Simulation summary

ZnSiN2 (zinc silicon nitride) (P3m1, No. 156), +3.6% biaxial strain in the (0001) plane, other dimensions held by PET-OMAD-S (machine-learned potential) => energy relative to the unstrained cell 36.12 meV/atom, mean in-plane stress, positive in tension 14.37 GPa
SiO2 (P6422), +2.4% uniaxial strain along [1-100], other dimensions held by PET-OMat-S (machine-learned potential) => energy relative to the unstrained cell 4.953 meV/atom, uniaxial stress, positive in tension 4.711 GPa
PbSSnTe (C2/m, No. 12), -0.5% uniaxial strain along [010] by PET-MAD-S 1.6 (machine-learned potential) => energy relative to the unstrained cell 0.106 meV/atom, uniaxial stress, positive in tension -0.231 GPa
ordered AlP0.5As0.5 (P3m1, No. 156), +0.75% biaxial strain in the (0001) plane by GFN1-xTB (tight binding) => energy relative to the unstrained cell 1.071 meV/atom, mean in-plane stress, positive in tension 1.044 GPa
CFKO3Sr (P-6m2, No. 187), +4.5% uniaxial strain along [0001] by PBE+D3(BJ)-ATM => energy relative to the unstrained cell 8.262 meV/atom, uniaxial stress, positive in tension 3.362 GPa
GeSn5N8 (F-43m), -1.5% uniaxial strain along [001] by PET-OMat-S (machine-learned potential) => energy relative to the unstrained cell 1.783 meV/atom, uniaxial stress, positive in tension -2.902 GPa
Cu6SbSn (Pmm2, No. 25), +3% uniaxial strain along [001], other dimensions held by PET-OMAD-S (machine-learned potential) => energy relative to the unstrained cell 4.413 meV/atom, uniaxial stress, positive in tension 3.218 GPa
PbTe (lead(II) telluride) (P63/mmc, No. 194), -4.5% biaxial strain in the (0001) plane, other dimensions held by PBE => energy relative to the unstrained cell 38.43 meV/atom, mean in-plane stress, positive in tension -4.143 GPa
GaAlN2 (Pm), +1.5% biaxial strain in the (100) plane, other dimensions held by PET-OMat-S+D3(BJ) (machine-learned potential) => energy relative to the unstrained cell 7.229 meV/atom, mean in-plane stress, positive in tension 8.407 GPa
CsCl-type rubidium chloride, +1.2% biaxial strain in the (110) plane by PBEsol => energy relative to the unstrained cell 0.801 meV/atom, mean in-plane stress, positive in tension 0.422 GPa
Ga (elemental gallium) (Cmce, No. 64), +0.8% uniaxial strain along [010] by MACE-MPA-0 (machine-learned potential) => energy relative to the unstrained cell 0.185 meV/atom, uniaxial stress, positive in tension 0.381 GPa
Nb6Zn7 (R-3m, No. 166), -3% biaxial strain in the (0001) plane by LDA (remark: doubtful) => energy relative to the unstrained cell 30.86 meV/atom
KNbSe2 (P63/mmc, No. 194), -1% biaxial strain in the (0001) plane by PET-OMAD-S (machine-learned potential) => energy relative to the unstrained cell 2.008 meV/atom, mean in-plane stress, positive in tension -1.480 GPa
chalcopyrite copper aluminium diselenide, +1.5% biaxial strain in the (001) plane by PET-OMAD-S (machine-learned potential) => energy relative to the unstrained cell 2.096 meV/atom, mean in-plane stress, positive in tension 1.049 GPa
MoSeTe (P-6m2), -4.5% biaxial strain in the (0001) plane, other dimensions held by LDA => energy relative to the unstrained cell 63.50 meV/atom, mean in-plane stress, positive in tension -11.42 GPa
C2K2Pt (P-3m1, No. 164), +1% uniaxial strain along [11-20] by r2SCAN => energy relative to the unstrained cell 0.216 meV/atom, uniaxial stress, positive in tension 0.289 GPa
CoTe (cobalt monotelluride) (P63/mmc, No. 194), -1.5% biaxial strain in the (0001) plane by MACE-MPA-0 (machine-learned potential) => energy relative to the unstrained cell 5.592 meV/atom, mean in-plane stress, positive in tension -3.443 GPa
tetragonal perovskite lead titanium oxide, +1.5% uniaxial strain along [110] by SevenNet-0 (machine-learned potential) => energy relative to the unstrained cell 1.488 meV/atom, uniaxial stress, positive in tension 2.225 GPa
orthorhombic dicobalt phosphide, +1.2% biaxial strain in the (100) plane by PBEsol => energy relative to the unstrained cell 2.999 meV/atom, mean in-plane stress, positive in tension 3.903 GPa
HfSnO4 (Cmmm), +2.4% uniaxial strain along [100], other dimensions held by PBEsol => energy relative to the unstrained cell 7.943 meV/atom, uniaxial stress, positive in tension 8.775 GPa
CSeSnZn (I212121, No. 24), +0.75% uniaxial strain along [010] by PBEsol+U => energy relative to the unstrained cell 0.220 meV/atom, uniaxial stress, positive in tension 0.517 GPa
GeHfO7Sc2 (Cm, No. 8), -1% biaxial strain in the (001) plane by PET-MAD-S 1.6 (machine-learned potential) => energy relative to the unstrained cell 1.982 meV/atom, mean in-plane stress, positive in tension -2.413 GPa
C6Ta5W (Cmmm, No. 65), -0.5% uniaxial strain along [001] by PBE (remark: doubtful) => energy relative to the unstrained cell 0.772 meV/atom
ordered MoSe1.5Te0.5 (P3m1, No. 156), +1.2% biaxial strain in the (0001) plane by PET-OMAD-S+D3(BJ) (machine-learned potential) => energy relative to the unstrained cell 3.704 meV/atom, mean in-plane stress, positive in tension 2.525 GPa